Within LAK on r2SCAN geometries, an O atom (bonded to 1 Ga and 2 Zn at 1.84 to 2.07 Å) in amorphous oxide of Ga and Zn in the atomic ratio 1:1 (pristine structure from quench run 7) (remark: such values missed their lab check; a learned potential made the glass) is found to have a C_Q (e²qQ/h) of ¹⁷O of 3.93 MHz.
Within r2SCAN with semicore states, an O atom (bonded to 1 Ga and 3 Zn at 1.89 to 2.14 Å) in amorphous oxide of Ga and Zn in the atomic ratio 2:1 (pristine structure from quench run 4) (remark: such values missed their lab check; a learned potential made the glass) is found to have a C_Q (e²qQ/h) of ¹⁷O of 2.81 MHz.
An O atom (bonded to 4 In; 2.43 Å from the defect) at interstitial H (charge +1; as a hydroxyl; nearest metals Zn at 2.5 Å, In at 2.6 Å, In at 2.6 Å, Zn at 2.7 Å and In at 2.8 Å) in amorphous oxide of In and Zn in the atomic ratio 2:1 was studied in HSE06 on r2SCAN geometries (remark: such values missed their lab check; a learned potential made the glass; the sign means little, as η is near 1), where its C_Q (e²qQ/h) of ¹⁷O equals 1.72 MHz.
An O atom (bonded to 3 Ga; 3.64 Å from the defect) at interstitial H (charge -1; as a hydroxyl; nearest metals Ga at 2.2 Å, Ga at 2.3 Å, In at 2.7 Å, Ga at 3.3 Å and Ga at 3.6 Å) in amorphous oxide of In and Ga in the atomic ratio 1:5 was studied in DFT (r2SCAN) (remark: such values missed their lab check; a learned potential made the glass; the structure isn't a minimum in HSE06; it may ionize in a larger cell; metals trap two of the electrons, and in HSE06 such forms are almost never as stable as charge +1), where its C_Q (e²qQ/h) of ¹⁷O equals 5.91 MHz and its EFG asymmetry parameter η equals 0.30.